Crystal  Case  Method  Remark  ¹⁷O quadrupole coupling constant (C_Q) [MHz]
amorphous InGaZnO4  O atom (bonded to 2 In, 1 Ga and 1 Zn; 2.97 Å from the defect) at an O vacancy holding one H (charge -1; as H on metal; the missing O was bonded to 3 In and 1 Zn; nearest metals Zn at 1.7 Å, In at 2.0 Å, In at 2.3 Å, In at 2.3 Å and Zn at 3.0 Å)  HSE06 on r2SCAN geometries  such values missed their lab check; a learned potential made the glass; it may ionize in a larger cell; metals trap two of the electrons, and in HSE06 such forms are almost never as stable as charge +1  1.80